Calculated properties

We ran PBEsol with the coupling to phonons on AlTi (space group Cmcm) and found that its electronic specific heat coefficient γ is 5.60 mJ/(mol K²).

When Hg2BaSb2 (space group I4/mmm) is calculated with PBEsol, the mean atomic volume is 29.9 A^3/atom.

We ran optB86b-vdW on BaTeO3 (space group R3c) and found that its enthalpy of formation is -2.06 eV per atom.

When SnTh2Te (space group Fm-3m) is calculated with r²SCAN+rVV10, the mean atomic volume is 28.9 A^3/atom.

When In4Ge3Se5I2 (space group P3m1) is calculated with r²SCAN+rVV10, the computed energy band gap is 0.62 eV.

When KBaInSb2 (space group Ima2) is calculated with the Wannier-Mott model (on r²SCAN's masses and permittivity), the exciton Bohr radius (Wannier-Mott model) is 11.0 Å and the exciton binding energy in the hydrogenic Wannier model is 0.078 eV.

When ReOs3 (space group P63/mmc) is calculated with linear response in PBEsol, the λ is 0.35.

We ran r2SCAN on IrRhO4 (space group Cmmm) (remark: the magnetic order is undecided) and found that its site magnetic moment (max.) is 0.16 μB, its saturation magnetisation μ_0M_s is 0.08 T and its spin polarization ratio at the Fermi energy (absolute value) is 27 %.

We ran r²SCAN+rVV10 on stannite InZn2CuSe4 and found that its enthalpy of formation is -0.68 eV per atom.

We ran PBEsol on Zn2PtPd (space group P4/mmm) and found that its ρ(300 K) is 3.7 micro-ohm cm.

When ZrS3C2N2 (space group P1) is calculated with r²SCAN+rVV10, the mean atomic volume is 20.3 A^3/atom.

We ran r²SCAN, from the Fermi surface on InTiZrN (space group P-3m1) and found that its average plasma frequency ωp is 2.85 eV.

When Na2Ba (space group P6222) is calculated with r2SCAN, the crystallographic density Dx is 2.07 g cm⁻³, the ΔE vs. competing phases is 82 meV per atom, the crystal binding energy relative to isolated atoms is 1.34 eV per atom and the total density of states (TDOS) at EF is 0.90 per eV per atom.

We ran r2SCAN on PtNa2H2 (space group I4/mmm) and found that its ω_log (r2SCAN) is 13.1 meV and its λ⟨ω²⟩ (r2SCAN) is 167 meV².

When CaGaCH (space group P4/nmm) is calculated with r2SCAN, the net magnetic moment μ is 0.00 μB per atom.

When K2OSeCl4 (space group P4mm) is calculated with r2SCAN, the crystallographic density Dx is 2.37 g cm⁻³, the ΔE vs. competing phases is -12 meV per atom and the crystal binding energy relative to isolated atoms is 2.96 eV per atom.

We ran optB86b-vdW on BiBr2F (space group Immm) and found that its crystallographic density Dx is 5.40 g cm⁻³ and its ΔE vs. competing phases is 50 meV per atom.

We ran r²SCAN+rVV10 on SnMgBaSe4 (space group I-4) and found that its enthalpy of formation is -1.30 eV per atom.

When Co2CeB2C (space group I4/mmm) is calculated with r2SCAN, the ρ(300 K) is 34.3 micro-ohm cm.

We ran r2SCAN on PdTi3C2 (space group P6_3/mmc) and found that its crystallographic density Dx is 6.24 g cm⁻³, its ΔE vs. competing phases is 25 meV per atom, its crystal binding energy relative to isolated atoms is 6.42 eV per atom and its total density of states (TDOS) at EF is 0.76 per eV per atom.

When Zr5Al3 (space group P63/mcm) is calculated with r²SCAN+rVV10, the mean atomic volume is 20.7 A^3/atom.

When tetragonal TlInSe2 (space group I4/mcm) is calculated with r²SCAN+rVV10, the enthalpy of formation is -0.67 eV per atom.

We ran r²SCAN, harmonic on MgPo (space group P63mc) and found that its min. optical phonon freq. at Γ (DFT-r2SCAN, neg. if imag.) is 29 cm^-1, its ω_max(Γ) (r2SCAN, no LO-TO splitting) is 248 cm^-1, its lowest phonon frequency at cell-doubling wave vectors from r2SCAN (negative values denote imaginary modes) is 24 cm^-1, its r2SCAN most negative phonon frequency (0 if no imaginary modes) is 0 cm^-1, its maximum phonon frequency (r2SCAN) is 261 cm^-1 and its mean phonon wavenumber at the r²SCAN level is 138 cm^-1.

When ThPb2S4 (space group I-42d) is calculated with r²SCAN+rVV10 (remark: without LO-TO splitting), the highest-frequency Γ mode without LO–TO splitting is 295 cm^-1.